DFT results

## Zr<sub>3</sub>NiGe<sub>3</sub> (C2/m), ion: O, by: interstitial, directions: 1
r2SCAN (on a learned potential's structures, which DFT didn't relax again where its forces were small, with any size correction from that potential's own relaxations) results
migration barrier for interstitial O along the easiest path: 2.41 eV